{"formula": "Pt at the Cu(111)/TaN(0001) coincidence interface with Ta-terminated WC-type TaN", "case": "area per solute 0.66 nm², supercell with 4:3 surface cells, rotation angle 30°, in-plane strains in TaN of -0.6% and -0.6%", "xc": "DFT-r2SCAN", "remark": "not checked against measurements; an idealized interface, with no sites tried inside the TaN; the host has moments that may be an artifact; the conductor would break within itself first", "free-surface segregation energy from a substitutional site in bulk Cu (negative if bound) (solute on the TaN fracture surface) [eV]": -0.97}